DFT results

Ag solute atom at the [001] symmetric tilt Σ5 (210) grain boundary in face-centred cubic Rh, one solute per 0.81 nm² of GB, occupying the Rh site that is most compressed / r2SCAN meta-GGA (remark: this method missed its lab check) / ΔE_seg (bulk Rh substitutional reference, negative = exothermic segregation): -0.06 eV
interfacial Al in the Rh(111)/SiO2(0001) coincidence interface (crystalline SiO2, α-quartz structure, O-terminated), lowest-energy interstitial position, area per solute 0.81 nm², commensurate at 13:4 surface cells, twist angle of 13.9°, in-plane strains of -1.5% and -1.5% in SiO2 / r2SCAN meta-GGA (remark: not checked against measurements; an idealized interface, with no sites tried inside the SiO2; an atom of the other material was displaced) / ΔE_seg (bulk Rh substitutional reference, negative = exothermic segregation): -2.06 eV
interfacial Al in the Rh(111)/Ti-TiN(111) coincidence interface (Ti-terminated TiN), most compressed Rh site substituted (one solute per 1.00 nm²), 16:13 commensurate cells, misorientation 13.9°, TiN strains -0.4% and -0.4% / r2SCAN meta-GGA (remark: not checked against measurements; an idealized interface, with no sites tried inside the TiN) / ΔE_seg (bulk Rh substitutional reference, negative = exothermic segregation): 0.12 eV